Simulation summary

crystal	symmetry	case	functional	result
Ir2Co4Pt	Imm2	(100) face, 3.9 Å thin film	r2SCAN meta-GGA	electronic DOS in a window of about ±0.2 eV centered on the Fermi energy 0.881 states/eV per atom; degree of spin polarisation around E_F -46.08 %; maximum atom-resolved spin moment 2.210 μB
LaRuSn	-	(001)-oriented film, slab thickness of about 10 Å, indexed in the ordered cell, La atoms nearest the surface replaced with Ce	HSEsol	electronic DOS in a window of about ±0.2 eV centered on the Fermi energy 0.447 states/eV per atom